First-principles data

HSE06 on r2SCAN geometries predicts that an O atom (bonded to 1 In and 2 Ga; 2.65 Å from the defect) at an O vacancy holding one H (charge +1; as H on metal; the missing O was bonded to 2 In, 1 Ga and 1 Zn; nearest metals Ga at 2.0 Å, In at 2.0 Å, In at 2.5 Å, Zn at 2.8 Å and Zn at 3.5 Å) in a-InGaZnO4 at a low density of 4.75 g/cm³ (remark: such values missed their lab check; a learned potential made the glass) has a C_Q(¹⁷O) of -5.09 MHz.